Computed values

At the LAK with a full core hole on r2SCAN geometries level, an O atom (neighbours Ga at 1.86 Å (which has 4 O), Ga at 1.95 Å (4 O), In at 2.05 Å (5 O)) in low-density amorphous structure of InGaZnO4 at 4.75 grams per cubic centimetre (defect-free quenched configuration #1, spectral broadening 1 eV, measured ZnO peak used as the energy calibration standard) (remark: not checked against measurements; a learned potential made the glass) shows a peak cross-section of the O K-edge absorption (1st of 2 peaks) of 1.09 Mb and a peak cross-section of the O K-edge absorption (2nd of 2 peaks) of 0.78 Mb.
At the r2SCAN with a full core hole level, an O atom (neighbours Ga at 1.97 Å (which has 6 O), In at 2.10 Å (6 O), In at 2.11 Å (6 O), In at 2.40 Å (5 O)) in amorphous In-Ga-Zn oxide (In:Ga:Zn = 5:1:3) (defect-free, quenched sample 4, 1 eV broadening, energy scale calibrated to ZnO's measured peak) (remark: not checked against measurements; a learned potential made the glass) shows a peak cross-section of the O K-edge absorption (1st of 2 peaks) of 1.09 Mb and a peak cross-section of the O K-edge absorption (2nd of 2 peaks) of 0.77 Mb.
At the r2SCAN with half a core hole level, an O atom (neighbours Ga at 1.84 Å (which has 4 O), Ga at 1.89 Å (6 O), Ga at 1.90 Å (5 O)) in non-crystalline Ga2O3 (defect-free quenched configuration #4, spectral broadening 1 eV, measured ZnO peak used as the energy calibration standard) (remark: not checked against measurements; a learned potential made the glass) shows a peak cross-section of the O K-edge absorption (1st of 3 peaks) of 1.22 Mb, a peak cross-section of the O K-edge absorption (2nd of 3 peaks) of 0.92 Mb and a peak cross-section of the O K-edge absorption (3rd of 3 peaks) of 0.79 Mb.
According to LAK with a full core hole on r2SCAN geometries, an O atom (neighbours In at 2.08 Å (which has 4 O), In at 2.09 Å (5 O), In at 2.21 Å (6 O); 2.28 Å from the defect) at an O vacancy (charge +2; the missing O was bonded to 4 In; nearest metals In at 2.3 Å, In at 2.3 Å, In at 2.6 Å, In at 2.6 Å and In at 3.3 Å) in In-Ga-Zn oxide (amorphous, 4:2:3 metal atomic ratio) (1 eV smearing, energy calibration from the experimental ZnO peak position) (remark: not checked against measurements; a learned potential made the glass) has a peak cross-section of the O K-edge absorption (1st of 3 peaks) of 1.12 Mb, a peak cross-section of the O K-edge absorption (2nd of 3 peaks) of 0.50 Mb and a peak cross-section of the O K-edge absorption (3rd of 3 peaks) of 0.53 Mb.
At the r2SCAN with a full core hole level, an O atom (neighbours Zn at 1.97 Å (which has 4 O), Ga at 1.98 Å (5 O), Zn at 2.01 Å (4 O), Zn at 2.05 Å (4 O)) in In-Ga-Zn oxide (amorphous, 1:1:4 metal atomic ratio) (defect-free quenched configuration #2, spectral broadening 1 eV, measured ZnO peak used as the energy calibration standard) (remark: not checked against measurements; a learned potential made the glass) shows a peak cross-section of the O K-edge absorption (1st of 3 peaks) of 1.01 Mb, a peak cross-section of the O K-edge absorption (2nd of 3 peaks) of 0.83 Mb and a peak cross-section of the O K-edge absorption (3rd of 3 peaks) of 0.76 Mb.
At the r2SCAN with a full core hole level, an O atom (neighbours Ga at 1.86 Å (which has 5 O), In at 2.05 Å (5 O), In at 2.24 Å (6 O)) in In-Ga-O in the amorphous phase (In:Ga at. ratio 1:1) (defect-free quenched configuration #3, spectral broadening 1 eV, measured ZnO peak used as the energy calibration standard) (remark: not checked against measurements; a learned potential made the glass) shows a peak cross-section of the O K-edge absorption (1st of 4 peaks) of 0.81 Mb, a peak cross-section of the O K-edge absorption (2nd of 4 peaks) of 0.92 Mb, a peak cross-section of the O K-edge absorption (3rd of 4 peaks) of 0.93 Mb and a peak cross-section of the O K-edge absorption (4th of 4 peaks) of 0.44 Mb.
At the LAK with a full core hole on r2SCAN geometries level, an O atom (neighbours In at 2.06 Å (which has 6 O), In at 2.15 Å (5 O), In at 2.19 Å (5 O)) in amorphous In-Ga-Zn oxide (In:Ga:Zn = 3:1:1) (defect-free, quenched sample 2, 1 eV broadening, energy scale calibrated to ZnO's measured peak) (remark: not checked against measurements; a learned potential made the glass) shows a peak cross-section of the O K-edge absorption (1st of 4 peaks) of 1.02 Mb, a peak cross-section of the O K-edge absorption (2nd of 4 peaks) of 0.82 Mb, a peak cross-section of the O K-edge absorption (3rd of 4 peaks) of 0.47 Mb and a peak cross-section of the O K-edge absorption (4th of 4 peaks) of 0.39 Mb.
At the r2SCAN with a full core hole level, an O atom (neighbours Ga at 1.87 Å (which has 5 O), In at 2.21 Å (6 O), In at 2.24 Å (6 O), Zn at 2.26 Å (4 O)) in In-Ga-Zn oxide (amorphous, 2:1:1 metal atomic ratio) (defect-free quenched configuration #3, spectral broadening 1 eV, measured ZnO peak used as the energy calibration standard) (remark: not checked against measurements; a learned potential made the glass) shows a peak cross-section of the O K-edge absorption (1st of 3 peaks) of 1.32 Mb, a peak cross-section of the O K-edge absorption (2nd of 3 peaks) of 0.64 Mb and a peak cross-section of the O K-edge absorption (3rd of 3 peaks) of 0.47 Mb.